Computed values

HSE predicts that an O vacancy near an interface of the HfO2/SiO2/Si(001) stack (4.6 Å into the amorphous HfO2 from interface 3, the second interface of SiO2 with HfO2, at a site bonded to 3 Hf) (remark: one site in one model; a metastable level; this method missed its lab check) has a vertical transition level relative to the Si valence band maximum, q = +1 → 0 of 1.19 eV, a relaxation energy after the vertical transition from charge +1 to 0 of 0.87 eV and a configuration coordinate displacement ΔQ for the +1/0 transition of 4.5 amu^½ Å. HSE gives interstitial H near the Si3N4/Si(001) interface (0.4 Å into the amorphous Si3N4 from interface 1, bonded to 1 N at charge +1, bonded to 1 Si at charge -1) (remark: one site in one model; one charge is only metastable; its rebonding leaves an atom further out short of a bond; its depth differs with its charge; this method missed its lab check; includes rebonding) a vertical transition level relative to the Si valence band maximum, q = 0 → +1 of 0.12 eV, a relaxation energy after the vertical transition from charge 0 to +1 of 1.61 eV and a configuration coordinate displacement ΔQ for the +1/0 transition of 6.0 amu^½ Å.